DFT results

* Pd1 Ru3 (space group Fm3̄m): r²SCAN crystallographic density D_x 11.88 g/cc, decomposition energy ΔE_d (compound minus competing phases) 529 meV per atom, atomisation energy per atom 5.21 eV atom⁻¹, total density of states (TDOS) at E_F 0.85 per eV per atom